DFT results

1. ZnSnN2 (R3m), neutral Zn-on-Sn antisite, 28-atom cell, from the pure elements: PET-OMat-S+D3(BJ) (machine-learned potential) formation energy 1.3 eV
2. TiGeSi, (010)-cut slab, about 9 Å thick, orientation given in the ordered crystal's axes, with vanadium in place of the outermost germanium: r²SCAN (remark: doubtful) electron work function 4.2 eV
3. MgCr2O4 (I41/amd), Cl at the O position, substituted fraction x = 1/16: r²SCAN+rVV10 (remark: doubtful) total spin moment per cell 0.289 μB, largest local spin magnetic moment μ_spin 2.583 μB
4. Li2ClF (P4/mmm): r²SCAN largest normal-mode wavenumber at the simulation cell's Brillouin-zone center 513.1 cm⁻¹
5. Al2NP (R3m): GGA-PBEsol volume per atom 15 Å³/atom
6. cubic BAs, (110) surface plane, 10.2 Å thick layer: HSE computed Eg 1.2 eV; vs observed: BAs (cubic, F-43m): band gap = 2.1 eV (single crystal, (110) face, approximate, interior of cleaved surface, p-type, possible tip-induced band bending, scanning tunnelling spectroscopy)
7. WMoO6 (Pmc21), sheet, 2 layers: HSE06@PBE (remark: doubtful) ionization potential 9.9 eV
8. zinc-blende SiGe (F-43m), (110) surface, 5.9 Å film, hydrogen-capped: optB88-vdW EA 3.2 eV